Crystal; Space group; System; Theory; Remark; Result
SiC; P63mc; In on Si's site at the C core of the basal 30° Shockley partial, 4H polytype, Burgers vector 1/3⟨1-100⟩, line along ⟨11-20⟩, glide plane (0001), core structure: glide set, with its core atoms paired along the line, one defect per 12.3 Å of line; DFT-r2SCAN; this method missed its lab check in Si; "Eb to the dislocation (Eb > 0 attractive), EF − E_VBM = 0.44 eV 1.24 eV; Eb to the dislocation (Eb > 0 attractive), EF − E_VBM = 1.85 eV 0.93 eV"
bare (101̄0) surface of GaN; -; "etch step *Ga + *NH2 + HF(g) → *Ga-F + NH3(g) (HF turning NH2 into NH3; once the site has reacted with 2 HF), A_cell = 0.99 nm²"; r²SCAN+rVV10; "not checked against measurements; a better way to the gas may need less"; overall Ea (max. rise from any state to a later one, incl. desorption) 2.88 eV
gas-phase dissociation Mo(EtCp)2H → Mo(EtCp)H + EtCp; -; -; PBE0-D3(BJ)//ωB97X-D3(BJ); "not checked against measurements; a ground state's spin is unsure"; 0 K bond dissociation energy 4.91 eV
reaction iPr-dad* → CH3CH(CH3)NCHCNCH(CH3)CH3* + H* on Co/Si-terminated CoSi(100); -; iPr-dad: 1,4-diisopropyl-1,4-diazabutadiene; rev-vdW-DF2; -; "carbon-hydrogen distance in the activated complex (bond being broken) 1.48 Å; magnitude of the TS imaginary frequency with the slab atoms held fixed 998 cm^-1; net adsorbate charge at the transition state from Bader analysis -1.45 e; zero-point vibrational energy correction to the forward reaction barrier -0.17 eV"
Ga₂O₃ with an amorphous structure; -; "O atom (bonded to 4 Ga; to 3 Ga without the defect; 3.86 Å from the defect) at an O vacancy (charge +2; the missing O was bonded to 3 Ga; nearest metals Ga at 1.7 Å, Ga at 2.0 Å, Ga at 2.0 Å, Ga at 3.0 Å and Ga at 3.5 Å)"; LAK on r²SCAN geometries; "such values missed their lab check; a learned potential made the glass; includes a lasting rearrangement of the glass"; ¹⁷O C_Q -2.94 MHz
amorphous indium gallium zinc oxide with an atomic ratio of In:Ga:Zn = 2:1:2; -; "metal with a share of the trapped electrons at an O vacancy holding one H (charge -1; with two electrons trapped on metals)"; LAK ΔSCF on r²SCAN geometries; "not checked against measurements; a learned potential made the glass; most sites may ionize in a larger cell; some sites aren't minima in HSE06; some sites include a lasting rearrangement of the glass; most sites are probably less stable than at charge +1"; Ga 2p ΔBE spread (1σ over the 5 selected sites that are Ga) 0.10 eV
elementary step TiNCl₂* + H* → TiNCl* + HCl* on N/Ti-terminated TiN(100); -; -; harmonic transition-state theory on r²SCAN+rVV10//rev-vdW-DF2; "the same calculation in rev-vdW-DF2 missed its lab check on barriers; freeing the products takes more than this barrier; only an estimate, as no saddle converged; a reactant or product has no intact minimum"; "log10(kf/s⁻¹) at 200 °C, per site at unit coverages -14.3; log10(kf/s⁻¹) at 300 °C, per site at unit coverages -9.3; log10(kf/s⁻¹) at 400 °C, per site at unit coverages -5.7"
HfCl₄ on clean Co(0001); -; molecular adsorption, coverage 1.19 nm⁻²; r²SCAN+rVV10; -; "shortest bond length between an Hf atom of the adsorbate and an Co atom of the surface 2.31 Å; shortest bond length between an Cl atom of the adsorbate and an Co atom of the surface 2.51 Å; largest Hf-Cl bond length change upon adsorption 0.263 Å"
bare Ru(0001) slab; -; "HfCl4 adsorbed on a full inhibitor layer of 1,2,4-triazole (bound by triazole → C2H3N3*; 3.8 per nm²), less one molecule per cell,, in-plane cell area 1.57 nm²"; r²SCAN+rVV10; not checked against measurements; molecular adsorption energy (negative if bound) -2.81 eV
bare Mo(110); -; "bis(tert-butylimido)bis(dimethylamido)molybdenum adsorbed on a full inhibitor layer of (dimethylamino)trimethylsilane (bound by SiMe3(NMe2) → SiC5H14N* + ½ H2; 2.0 per nm²), 1.54 nm² cell, gas at 10 Pa"; transition-state theory on optB88-vdW//r²SCAN+rVV10; "not checked against measurements; the inhibitors move aside, over an unknown barrier; with estimated vibrations"; log10 θeq of the intact molecule at 250 °C, neglecting reactions -4.8
lanthanum and germanium co-doped monoclinic HfO₂ (P21/c) on 12.5% and 6.25% of cation sites respectively, with 3.12% of O sites vacant for charge compensation; -; fully relaxed, single Hf₂₆La₄Ge₂O₆₂ SQS; HSE06 on r²SCAN+rVV10 geometries; "not checked against measurements; the monoclinic phase is strongly distorted"; calculated bandgap (counting any defect levels) 5.09 eV
Ga₅NiLu₃; P6̄2m, #189; r2SCAN-optimized geometry; HSE06 + Boltzmann transport with a constant mean free path; not checked against measurements; "orbital magnetoresistance with the field perpendicular to the current (three-axis average, field × mean free path = 100 T nm) 2.5 %; orbital magnetoresistance with the field perpendicular to the current (three-axis average, field × mean free path = 1000 T nm) 72 %; longitudinal orbital MR ratio [ρ(B) − ρ(0)]/ρ(0) at Bℓ = 100 T nm, three-axis mean 1.0 %; longitudinal orbital MR ratio [ρ(B) − ρ(0)]/ρ(0) at Bℓ = 1000 T nm, three-axis mean 19 %"
CoCl₂(101̄4); -; reaction Co(NMe3)* + NMe3(g) → Co(NMe3)2* at a top Co atom (originally bonded to 5 Cl), 1.49 nm² slab cell; ωB97M-V//r²SCAN+rVV10; not checked against measurements; energy change on ligand uptake -0.30 eV
amorphous In-Ga oxide (In:Ga = 3:1); -; "O atom (bonded to 3 In; to 4 In without the defect; 2.05 Å from the defect) at an O vacancy (charge 0; the missing O was bonded to 4 In; nearest metals In at 1.8 Å, In at 2.2 Å, In at 2.3 Å, In at 2.4 Å and Ga at 3.6 Å)"; DFT-r2SCAN; "such values missed their lab check; a learned potential made the glass; the sign means little, as η is near 1"; "¹⁷O C_Q -3.92 MHz; asymmetry parameter of the nuclear quadrupole interaction 0.91"
molecule of O₂ occupying an interstice of the amorphous InGaZnO₄ network; -; at the edge of a void, where it stays an S = 1 O₂ molecule at net charge 0, neither O attached to a metal atom; DD-PBE0; "a learned potential made the glass; not checked against measurements, and a related check on crystals missed; one site in one model; includes a lasting rearrangement of the glass"; effective Hubbard correlation energy U of the defect 0.76 eV
decomposition of adsorbed C5H5 to adsorbed cyclo[CCHCHCHCH] and adsorbed H over Al/Sc-terminated Al₃Sc(111); -; -; rev-vdW-DF2; not checked against measurements; ΔE of reaction with adsorbates at infinite separation 0.12 eV
cubic Y2O3; Ia-3; Mn on Y's site, in its lowest form at each charge; DFT-HSE06; "the supercell may bias an open shell's anisotropy; not checked against measurements"; "biaxial strain coefficient of the formation energy ((001) plane, tensile strain positive) in charge state +1, Fermi energy at the valence-band maximum 170 meV/%; strain derivative of the defect formation energy for uniaxial stress along [110] (tensile strain positive), charge state +1, EF at the VBM, minimum over defect orientations 53 meV/%; maximum strain derivative of the defect formation energy over orientations, uniaxial tension along [110], charge state +1, Fermi level at the VBM 84 meV/%"
single molybdenum adatom at a close-packed step of Ir(100); -; -; transition-state theory on RPBE with r²SCAN+rVV10's prefactor; the same calculation in r2SCAN+rVV10 missed its lab check on barriers; "jump rate per path parallel to the step at its foot, 25 °C 1.4e-06 s⁻¹; jump rate per path parallel to the step at its foot, 100 °C 0.0078 s⁻¹; jump rate per path parallel to the step at its foot, 250 °C 150 s⁻¹; jump rate per path parallel to the step at its foot, 400 °C 36000 s⁻¹"
gas-phase electron-impact dissociative ionization Hf(SiCl₃)Cl₃ + e⁻ → Cl⁺ + Hf(SiCl₃)Cl₂ + 2e⁻; -; -; PBE0-D3(BJ)//ωB97X-D3(BJ); not checked against measurements; thermochemical threshold at 0 K 18.37 eV
aqueous-phase HF₂⁻ attack cleaving the Ti–N linkage of the Ti(OH)₃-NHTi(OH)₃ cluster representing an oxidized titanium nitride surface; -; extra explicit waters: 3, etchant: 1 M, path: new group binds to the metal first; LC-ωPBE-D3(BJ)/SMD//B3LYP-D4; "this method missed its lab check; the metal has fewer neighbors than in many solids, so may react far more easily than its film; the metal may hold too few waters; ωB97M-V's barriers on metals are below measured ones; forms with a further bridge, which can be much lower, were left out"; "activation free energy at 25 °C (largest rise from the reactants or any earlier minimum) 43.9 kJ mol⁻¹; log10 of the per-bond transition state theory rate in s⁻¹ at 25 °C in 1 M etchant 5.1"
Al-substituted wurtzite Ga₀.₇₅Sc₀.₂₅N (8.33% cation-site substitution); -; σ = 0, Ga₃₂Sc₁₂Al₄N₄₈ SQS (one configuration), homogeneous P reversal, wurtzite → h-BN-like → inverted wurtzite; r²SCAN+rVV10; "this method missed its lab check; real films switch at far lower fields"; "intrinsic coercive field for forward switching, from the steepest slope of the energy path 25.1 MV/cm; Ec (intrinsic, max. path slope, backward) 25.2 MV/cm"
vacancy-compensated Be-doped wurtzite Al₀.₆₇Sc₀.₃₃N (Be on 12.5% of cation sites, vacancies on 4.17% of N sites); -; fully relaxed, single Al₂₆Sc₁₆Be₆N₄₆ SQS; r²SCAN+rVV10; -; "mean Bader charge on Al atoms 2.49 e; mean Bader charge on Sc atoms 1.88 e; mean Bader charge on Be atoms 1.72 e; mean Bader charge on N atoms -2.29 e"
Al₃Ta; I4/mmm, #139; D022 structure, in tension along [110], other stresses relaxed; DFT-PBEsol; -; "true tensile stress at 1% strain 2.94 GPa; true tensile stress at 2.5% strain 6.87 GPa; true tensile stress at 5% strain 12.2 GPa; true tensile stress at 7.5% strain 16.4 GPa; true tensile stress at 10% strain 19.5 GPa; true tensile stress at 12.5% strain 21.8 GPa"
amorphous In-Zn mixed oxide with a molar In-to-Zn ratio of 1:3; -; "O atom (neighbours Zn at 2.01 Å (which has 3 O), Zn at 2.07 Å (4 O), Zn at 2.15 Å (4 O), In at 2.16 Å (5 O); 1.75 Å from the defect) at an O vacancy holding one H (charge +1; as H on metal; the missing O was bonded to 1 In and 3 Zn; nearest metals Zn at 1.7 Å, In at 2.1 Å, Zn at 2.2 Å, Zn at 2.5 Å and Zn at 3.1 Å)"; r²SCAN ΔSCF; "not checked against measurements; a learned potential made the glass; without the cell's charged background, about 0.2 eV higher per unit of positive charge"; O 1s core-level shift (CLS) from the mean O binding energy in the pristine film 0.31 eV
bilayer of WSSe (S-W-Se from the bottom) in AbA BcB stacking; -; stacking listed bottom to top, anions in uppercase; HSE06-D3(BJ) on r²SCAN+rVV10 geometries; not checked against measurements; potential step (top vacuum minus bottom vacuum) 1393.6 mV
polar o-HfO₂ with 12.5% of the cations replaced by Ti; -; fully relaxed, single Hf₂₈Ti₄O₆₄ SQS; DFT (LDA); not checked against measurements; orientationally averaged ε∞ 5.48
wurtzite Al0.67Sc0.33N with B on 16.7% of the cation sites; -; (0001) film at -3% biaxial strain, one quasi-random Al24Sc16B8N48 cell, single domain; DFT-PBEsol; not checked against measurements; "piezoelectric stress coefficient e33 1.48 C/m²; piezoelectric stress coefficient e31 -0.85 C/m²; piezoelectric stress coefficient e15 -0.42 C/m²; effective e31 of a clamped film -1.64 C/m²"
W_5 cluster on hydroxylated α-Al₂O₃(0001) with 15.3 bridging OH groups per nm²; -; -; r²SCAN+rVV10; "this method missed its lab check; reactions weren't searched for, so a lower one may exist"; energy of the surface-bond-breaking configuration relative to the lowest-energy intact configuration -1.98 eV
amorphous In-Zn mixed oxide with a molar In-to-Zn ratio of 5:1; -; "In atom (with a share of the trapped electrons; neighbours O at 2.12, 2.15, 2.22 and 2.23 Å; nearest metal In at 3.11 Å; 2.85 Å from the defect) at interstitial H (charge -1; as a hydroxyl; nearest metals In at 2.6 Å, In at 2.7 Å, In at 2.8 Å, In at 2.9 Å and In at 2.9 Å)"; DFT-r2SCAN; "such values missed their lab check, which had only other elements; a learned potential made the glass; it may ionize in a larger cell; metals trap two of the electrons, and in HSE06 such forms are almost never as stable as charge +1; includes a lasting rearrangement of the glass"; "¹¹⁵In quadrupole coupling C_Q (eQV_zz/h) 190 MHz; asymmetry parameter of the nuclear quadrupole interaction 0.86"
bare W(110) slab; -; "reaction AlMe3 → C3H8Al* + H* (by C-H scission; AlMe3 = trimethylaluminium) at a full inhibitor layer of bis(dimethylamino)dimethylsilane (bound by SiMe2(NMe2)2 → SiC4H12N* + C2H6N*; 1.3 per nm²), 1.48 nm² supercell, gas pressure 10 Pa"; transition-state theory on r²SCAN+rVV10; "not checked against measurements; a higher saddle may lie on the way; assumes that the H is carried off; from a constrained structure, not a true saddle; the top may be a constrained point on the way into the layer; with estimated vibrations"; "log10 of the site-normalised net rate (s⁻¹) at 150 °C, parallel reactions not considered -2.3; log10 of the site-normalised net rate (s⁻¹) at 250 °C, parallel reactions not considered -1.8; log10 of the site-normalised net rate (s⁻¹) at 350 °C, parallel reactions not considered -1.4"
F on O's site in amorphous In-Ga-Zn oxide (In:Ga:Zn = 5:1:3); -; mean over sites; DFT-HSE06; "a learned potential made the glass; not checked against measurements; the sites that gave a value needn't be typical"; "ΔE_rxn of O vacancy filling (½F₂ reference, charge 0 → +1, EF = EC, negative when favored) -4.69 eV; ΔE_rxn of O vacancy filling (½F₂ reference, charge +2 → +1, EF = EC, negative when favored) -4.11 eV"
gas-phase dissociative ionization e⁻ + SbH2(OEt) → SbH2⁺ + OEt + 2 e⁻; -; -; CCSD(T)//ωB97X-D3(BJ); "not checked against measurements; a structure keeps a stray imaginary mode"; thermochemical threshold at 0 K 11.40 eV